Calculated properties

rhombohedral In₃Ga₂P₄Sb (R3m) (biaxial ε∥ = +1.6%, (0001) plane) was studied in optB88-vdW, where its calculated energy band gap equals 0.00 eV.
Within HSE06, rhombohedral Sc₂In₂S (R-3m) (-1.5% [11-20] uniaxial strain, lateral dimensions fixed) is found to have a calculated energy band gap of 0.00 eV.
tetragonal CaMgYZn (P4mm) was studied in LDA (VWN), where its mean Fermi velocity ⟨vF⟩ equals 2.890 10⁵ m/s.
hexagonal Mg₂HfZn₆ (P6/mmm) was studied in r²SCAN, where its near-Fermi-level density of states (DOS, window half-width ≈ 0.2 eV) equals 0.407 states/eV per atom.
Within r²SCAN, monoclinic SrNa₂SiSSe₃ (Cm) is found to have a hole effective mass (harmonic mean over directions) of 0.874 mₑ.
Within rev-vdW-DF2, orthorhombic SiC (Ama2) is found to have a formation energy from the elements of 0.74 eV per atom. Experimentally, SiC (cubic, beta, F-43m) has a formation enthalpy of -65.3 kJ/mol (298.15 K).
monoclinic Bi₂InSbSe₆ (Pm) was studied in PBEsol, where its shear modulus (VRH average) equals 13.30 GPa, its Young's modulus E in the Hill approximation equals 34.75 GPa, its highest Γ-point phonon frequency of the simulation cell equals 198.4 1/cm, its alloy formation enthalpy from the P21/m parent compounds BiSbSe₃ and BiInSe₃ equals 5.584 meV per atom, its Poisson's ratio (Voigt–Reuss–Hill average) equals 0.306 and its speed of sound (longitudinal, polycrystalline) equals 2.689 km s⁻¹.
trigonal VInSbF₆ (P3) (biaxial ε∥ = +1%, (0001) plane) was studied in rVV10, where its lowest optical-branch frequency at the BZ center (negative for an imaginary mode) equals 77.00 1/cm.
Within mBEEF, CaPd3B (P4mm) is found to have a near-Fermi-level density of states (DOS, window half-width ≈ 0.2 eV) of 0.400 states/eV per atom.
Within rMS-RPBEl, hexagonal MgSn (P-6m2) is found to have a near-Fermi-level density of states (DOS, window half-width ≈ 0.2 eV) of 0.455 states/eV per atom.
Within PBEsol, Fr2Na2TeSe (Imma) is found to have a bulk modulus of 17 GPa.
Within mBEEF, cubic Ca₂ScRuO₆ (Fm-3m) (remark: not the ground state) is found to have a magnetic moment of 0.30 Bohr magnetons per atom.
Within rSCAN, tetragonal Cs₄Ca₄SbPAs₂ (I4mm) (remark: doubtful: it includes the strain energy of another functional's geometry) is found to have an alloy formation enthalpy from the P4mm parent compounds Cs₂Ca₂PAs and Cs₂Ca₂SbAs of 1.544 meV per atom.
hexagonal BaPt₃Ag₂ (P6/mmm) (fixed BaPt₃Cu₂ cell) was studied in HSE06, where its near-Fermi-level density of states (DOS, window half-width ≈ 0.2 eV) equals 0.238 states/eV per atom.
monoclinic Ag₂Al₂Se₃Te (C2) was studied in PBEsol (remark: doubtful: two programs disagree under PBEsol), where its average volume per atom equals 25.4 Å3/atom.
trigonal ScInWO₆ (P-31c) was studied in HSE06, where its formation energy from the elements equals -2.42 eV per atom.